DFT results

PBE+D3(BJ) run on H6AlO4Cl (space group C2/c, monoclinic), I_Cl center, 1 in 4 (remark: doubtful: it includes the strain energy of another functional's geometry) finished: substitutional energy = 1.03 eV
PBE+D3(BJ) run on SnPbGe2 (space group P3m1), (11-20) surface, 8.9 Å film finished: IP = 4.41 eV